Calculated properties

BaMgB2O5 [P21/c] was studied in r²SCAN, where its volume equals 12.3 Å³ per atom.
Within r2SCAN+SOC, AgIn2AsTe2 [I-4m2] (remark: The undoped crystal's own electrons and holes change the coefficient by 10 μV/K or more up to 10¹⁹ per cm³ at 300 K, up to 10¹⁹ at 600 K and up to 10²⁰ at 900 K, and the second set's often at heavier doping and lower temperature too. Those values, of which some even have their sign reversed, hang on the gap, and on giving electrons and holes the same relaxation time. r2SCAN usually makes a gap too narrow. HSE06 gives these bands a gap of 0.34 eV) is found to have a undoped Seebeck coefficient (300 K) of -88 μV/K, a undoped Seebeck coefficient (600 K) of -75 μV/K and a undoped Seebeck coefficient (900 K) of -68 μV/K.
Within r²SCAN, AlO6ScW [P-31c] is found to have a mean on site force constant (Sc) of 187 N/m, a mean on site force constant (Al) of 303 N/m, a mean on site force constant (W) of 636 N/m and a mean on site force constant (O) of 249 N/m.
Ta2Si [I4/mcm] was studied in PBEsol+SOC, where its plasma energy (a) equals 2.5 eV and its plasma energy (c) equals 3.2 eV.
Within r²SCAN, O 1s in cubic Lu2O3 (reference: IrO2, in space group 136) is found to have a binding energy from the valence band top of 528.05 eV, a binding energy shift of -1.95 eV, an initial state part of the shift of -3.69 eV and a screening part of the shift of 1.74 eV.
beta-Al9Mn3Si (at a temperature of 600 K) was studied in r²SCAN, where its frequency below which heat is carried (50%) equals 96 cm-1 and its frequency below which heat is carried (90%) equals 225 cm-1.
Within r²SCAN, Bi 4f in tetradymite-type Bi2SeTe2 (reference: bismuth, in space group 166) is found to have a binding energy from the valence band top of 157.53 eV, a binding energy shift of 0.53 eV, an initial state part of the shift of 0.35 eV and a screening part of the shift of 0.18 eV.
Within r²SCAN, RuS2 [Pnnm] (remark: without LO-TO splitting) is found to have a top optical phonon of 471 cm⁻¹.